compound & symmetry & theory & result & measured \\
\hline
Li1 N2 Ti1 & #122 & r2SCAN & density 2.72 g/cm³; cohesive energy 4.72 eV/atom; states at Fermi level 0.50 per eV per atom & - \\
Li2 Ni1 P2 & #14 & r2SCAN+rVV10 & density 3.33 g/cm³; energy above competing phases -22 meV/atom; cohesive energy 3.74 eV/atom; states at Fermi level 0.06 per eV per atom & - \\
cubic Pb₂MgWO₆ & - & r2SCAN & density 9.42 g/cm³; energy above competing phases 16 meV/atom; cohesive energy 5.32 eV/atom & Pb2MgWO6 (C2221): density = 9190 kg/m³ \\
Ca1 Mn1 O2 & #59 & r2SCAN+U & density 4.29 g/cm³; energy above competing phases 19 meV/atom & - \\
K3NiGe5 & R32 & r2SCAN & density 3.72 g/cm³; energy above competing phases 94 meV/atom; cohesive energy 3.11 eV/atom; states at Fermi level 0.32 per eV per atom & - \\
Gd2 I3 N1 & #12 & r2SCAN+rVV10 & density 6.30 g/cm³; cohesive energy 4.64 eV/atom & - \\
(H3O)2ThBr6 & P321 & r2SCAN+rVV10 & density 3.73 g/cm³; energy above competing phases 59 meV/atom; cohesive energy 3.48 eV/atom & - \\
F1 N3 Na2 & #12 & r2SCAN & density 2.29 g/cm³; energy above competing phases 14 meV/atom; cohesive energy 3.96 eV/atom & - \\
Li1 Lu5 O12 Ti2 & #9 & r2SCANh & density 8.52 g/cm³ & - \\
K1 O5 Ti1 V1 & #31 & r2SCAN+rVV10 & density 3.26 g/cm³; cohesive energy 5.93 eV/atom & - \\
Be1 F2 O5 P2 & #57 & r2SCAN+rVV10 & density 2.17 g/cm³; energy above competing phases 86 meV/atom; cohesive energy 5.28 eV/atom & - \\
TiWB2 & Pmc21 & r2SCAN & density 10.26 g/cm³; energy above competing phases 17 meV/atom; cohesive energy 7.08 eV/atom; states at Fermi level 0.16 per eV per atom & - \\
Ga3 Hf1 Zn1 & #123 & PBE & density 8.56 g/cm³; cohesive energy 3.36 eV/atom; states at Fermi level 0.31 per eV per atom & - \\
Cs1 I4 & #139 & r2SCAN+rVV10 & density 4.14 g/cm³; energy above competing phases 119 meV/atom; cohesive energy 1.97 eV/atom & - \\
F2 Sn1 & #107 & optB86b-vdW & density 5.17 g/cm³ & F2 Sn1 (monoclinic, C2/c): density = 4.875 g/cm³ (single crystal, 293 K, X-ray) \\
Li2ZnO2 & F-43m & r2SCAN & density 3.72 g/cm³; energy above competing phases 44 meV/atom; cohesive energy 3.88 eV/atom & - \\
USbS & I4/mmm & PBE & density 9.27 g/cm³; energy above competing phases 50 meV/atom; cohesive energy 4.89 eV/atom; states at Fermi level 1.44 per eV per atom & - \\
CaTh2I6 & C2/m & r2SCAN+rVV10 & density 6.04 g/cm³; energy above competing phases 27 meV/atom; cohesive energy 4.00 eV/atom & - \\
Cs3 Fe1 O5 & #140 & r2SCAN+U & density 4.55 g/cm³ & - \\
BaZnSe2 & P3121 & r2SCAN & density 4.89 g/cm³; energy above competing phases 67 meV/atom; cohesive energy 3.70 eV/atom & - \\
B4 Co1 Np1 & #123 & r2SCAN & density 9.46 g/cm³; cohesive energy 6.18 eV/atom; states at Fermi level 0.257 per eV per atom & - \\
Ag2 Ba1 Sn1 Te4 & #23 & r2SCAN & density 5.87 g/cm³; energy above competing phases 3 meV/atom; cohesive energy 3.17 eV/atom & - \\
Bi1 Cl4 O4 Y3 & #160 & r2SCAN+rVV10 & density 4.80 g/cm³; energy above competing phases 57 meV/atom; cohesive energy 5.64 eV/atom & - \\
F3 Rb1 Sr1 & #62 & r2SCAN & density 4.06 g/cm³; cohesive energy 4.69 eV/atom & - \\
Al2 O4 Ra1 & #82 & r2SCAN & density 4.90 g/cm³; energy above competing phases 56 meV/atom; cohesive energy 6.09 eV/atom & - \\
Fe1 K2 O3 & #63 & r2SCAN+U & density 2.81 g/cm³ & - \\
H4 Mg1 Ti1 & #123 & r2SCAN & density 2.64 g/cm³; energy above competing phases 44 meV/atom; cohesive energy 2.98 eV/atom & - \\
Cr3 Mo1 O8 & #65 & r2SCAN+U & density 5.20 g/cm³; states at Fermi level 0.075 per eV per atom & - \\
Ag1 Cl6 Cs2 Hg1 & #136 & r2SCAN+rVV10 & density 4.60 g/cm³; energy above competing phases 11 meV/atom; cohesive energy 2.78 eV/atom; states at Fermi level 0.29 per eV per atom & - \\
C4 Cd3 N8 Tl2 & #164 & r2SCAN+rVV10 & density 5.87 g/cm³; energy above competing phases 37 meV/atom; cohesive energy 4.59 eV/atom & - \\
CsMnF4 & P4/mmm & r2SCAN+U & density 4.35 g/cm³; energy above competing phases 21 meV/atom & - \\
Re3Co & P63/mmc & r2SCAN & density 18.93 g/cm³; cohesive energy 6.85 eV/atom; states at Fermi level 0.672 per eV per atom & - \\